Calculated properties

According to DFT-HSE06, an O vacancy near the interface of a ZrO2 and SiO2 bilayer on Si(001), ZrO2 outermost (amorphous SiO2 at its second interface with ZrO2 (interface 3), 0.1 Å into the SiO2, Zr coordination 3) (remark: one site in one model; this method missed its lab check) has a vertical level above valence band of Si (charge +1 to 0) of 1.28 eV, a relaxation energy after the vertical transition (charge +1 to 0) of 0.86 eV and a mass-weighted displacement ΔQ between the charge states (+1/0) of 3.2 amu^½ Å.

At the RPBE level, an isolated Al adatom on strained Ir(111) (in-plane εxx = εyy = −1.5%) (remark: not checked against measurements) shows a hopping diffusion barrier in the easiest direction of 0.186 eV.

According to RPBE on r²SCAN geometries, Ir diffusing interstitially in Zr in P63/mmc (remark: the same calculation in r2SCAN missed its lab check; a lower path may be missing) has an energy of the highest saddle above the substitutional guest of 1.17 eV.

At the RPBE on rescaled r²SCAN geometries level, a freestanding 0.73 nm thick membrane with (110) surface orientation, made of Ta2Si in I4/mcm (7 atomic layers thick, terminated on each side by Ta 0.75 Å above the next Si plane before relaxation, current in the [001] direction at 300 K) (remark: not checked against measurements) shows a ballistic conductance per width of 5.72 G₀/nm, a ballistic conductance per cross-sectional area of 0.604 ×10¹⁵ S/m², a ratio to the bulk's ballistic conductance per area of 1.22 and a ratio to the bulk's conductivity (at the same constant relaxation time) of 1.18.

According to rev-vdW-DF2, one Sc atom filling a single Si vacancy in the uppermost plane of the Co/Si-terminated CoSi2 (110) facet has a height of Sc above the clean surface's top atoms of 0.38 Å, a displacement of Sc from the lattice site of 0.43 Å, a distance from Sc to the nearest Co of 2.54 Å, a distance from Sc to the nearest Si of 2.74 Å, a Bader charge of Sc of 1.37 e and a largest displacement of a host atom of 0.20 Å.

According to DFT-HSE06, missing O atom near the interface of a HfSiO4 film on Si(001) (2.7 Å into the amorphous HfSiO4 from interface 1, the upper (001) face of Si against HfSiO4, total charge 0, reaction: the O vacancy + H2 → 2 H on its cations) (remark: one path at one site in one model; an end point may not be fully relaxed; more than one step, with one saddle converged; not checked against measurements) has a forward barrier of 0.69 eV.

At the DFT-r2SCAN level, a Ga atom (bonded to 4 O; 3.33 Å from the defect) at an O vacancy holding one H (charge -1; as H on metal; the missing O was bonded to 2 In and 1 Zn; nearest metals In at 1.5 Å, In at 1.8 Å, Zn at 2.1 Å, Ga at 3.3 Å and Zn at 3.5 Å) in a-InGaZnO4 (low density, 5.24 g/cc) (remark: not checked against measurements; a learned potential made the glass; it may ionize in a larger cell; metals trap two of the electrons, and in HSE06 such forms are almost never as stable as charge +1; without the cell's charged background, about 0.2 eV higher per unit of positive charge; with the core hole its sign may differ) shows an initial-state Ga 1s binding-energy shift (relative to its element's mean in the defect-free film) of -0.06 eV and an initial-state Ga 1s binding-energy shift (relative to the same atom without the defect) of 0.02 eV.

According to ωB97M-V//ωB97X-D3(BJ), the gas-phase dissociation TiH(iPr)3⁺ (rearranged) → Ti(iPr)3⁺ (rearranged) + H (remark: not checked against measurements) has a dissociation energy at 0 K of 2.52 eV.

At the DFT-PBEsol level, Sb/Nb(110) (single adatom) (remark: the same calculation in r2SCAN+rVV10 missed its lab check on barriers) shows a hopping diffusion barrier in the easiest direction of 0.408 eV.

According to PBEsol on r²SCAN+rVV10 geometries, a short-circuited Mo(110)/wurtzite Al0.67Sc0.33N(0001)/Mo(110) capacitor (8 cation planes thick, ordered alloy with zigzag chains of the rarer cation, bcc Mo strained to fit the film, abrupt single-domain model, with Ru in place of the metal of the electrode's first plane at its top interface, at the top electrode) (remark: the same calculation in r2SCAN+rVV10 missed its lab check; an electrode reconstructed; includes any change in the interface's bonding) has a change in the electron barrier on polarization switching (pointing away from the electrode minus toward it) of 0.22 eV.

According to RPBE//rev-vdW-DF2, the reaction SiH4* → SiH3* + H* on Co/Si-terminated CoSi(100) precovered with 2.6 acac per nm² (1.56 nm² cell, acac: acetylacetonate) (remark: the barrier may be too high, as the path starts above the reactants' lowest state; the clean surface's cell may differ in width; the clean surface's value is doubtful) has an energy of the transition state less that on the clean surface, both relative to the gas of 0.69 eV.

At the DFT-HSE06 level, an O–Ge defect pair (O_i–Ge_La) in hexagonal La2O3 in P-3m1 (charge +2, spin 1/2, about C1 symmetry, nucleus: La with 8 O at 2.31 to 3.20 Å, 2.58 Å from the atom with the most spin) (remark: the isotropic part lacks core polarization) shows an isotropic ¹³⁹La hyperfine coupling a of -8.52 MHz and an axial ¹³⁹La hyperfine coupling b (A∥ = a + 2b) of 1.79 MHz.

At the DFT-HSE06 level, interstitial H in amorphous In-Si oxide (In:Si = 5:1) (155-atom sample no. 1, Fermi level at the conduction band minimum, against ½H2) (remark: a learned potential made the glass; not checked against measurements; includes a lasting rearrangement of the glass) shows a formation energy at the most stable site (charge -1, as a hydroxyl beside two trapped electrons) of 0.12 eV.

At the LC-ωPBE-D3(BJ)/SMD//B3LYP-D4 level, aqueous-phase scission of the silicon–oxygen bond in Si(OH)2F-OSi(OH)3 (a molecular model for SiO2) by the HF2⁻ ion (1 extra explicit H2O, 1 M etchant, associative mechanism) (remark: this method missed its lab check; with so few waters the separated reactants lie too high, so the etchant seems too reactive) shows a Gibbs energy of the reactant complex relative to the separated reactants (25 °C) of -2.4 kJ/mol, a Gibbs energy of the first transition state relative to the separated reactants (Si-F forms, 25 °C) of 23.7 kJ/mol, a Gibbs energy of the intermediate relative to the separated reactants (adduct, 25 °C) of 5.7 kJ/mol, a Gibbs energy of the second transition state relative to the separated reactants (Si-O breaks and H transfer, 25 °C) of 38.3 kJ/mol and a Gibbs energy of the product complex relative to the separated reactants (25 °C) of -9.3 kJ/mol.

At the r²SCAN on r²SCAN+rVV10 geometries level, a C atom (bonded to 3 H and C; one of 4 alike) of intact adsorbed Hf(NEtMe)4 on amorphous SiO2 surface at a coverage of 4.1 F atoms per nm² (adsorption density 0.69 nm⁻²) (remark: one small patch, and a learned potential made the glass; the surface is metastable, as it has a lower form) shows a Bader charge of C (ground state) of -0.03 e, a Bader charge of C (with the core hole, counting its charge) of -1.07 e, an adsorbate's gain of Bader electrons with the core hole (which overstates the charge transfer) of 0.07 and a range of the initial-state C 1s shifts over the like atoms (highest less lowest) of 0.47 eV.

According to optB86b-vdW on r²SCAN geometries, Cd diffusion by exchange with a vacancy in ScAl in Pm-3m (substitutional on the Sc site, paired with V_Sc) (remark: not checked against measurements) has a solute-vacancy binding energy (positive if they attract) of 0.09 eV.